First-principles data

Q: What does r2SCAN molecular dynamics give for the recoil ejection of Ge from the surface of clean Si₀.₅Ge₀.₅(100) with the p(2×2) buckled-dimer reconstruction (kick 50° from the outward normal at a random open azimuth to the Ge atom, which has 2 Ge-Ge and 1 Ge-Si bonds to the surface and is outermost, 1.22 nm² cell at 0 K) (remark: not checked against measurements)?
A: The estimated kinetic energy remaining in the outward motion of Ge once free of the surface, given a recoil of 11.74 eV is 0.24 eV and the estimated kinetic energy remaining in the outward motion of Ge once free of the surface, given a recoil of 12.39 eV is 0.57 eV.